Computed values

r2SCAN meta-GGA gives cubic perovskite MoCaO3 (at p = 2 GPa) (remark: doubtful) a density of states within about 0.2 eV of the Fermi level of 0.341 states/eV per atom.
DFT (PBE) gives divanadium nitride (I41/amd) (strained +2.25% in shear between [110] and [001]) a density of states within about 0.2 eV of the Fermi level of 0.882 states/eV per atom.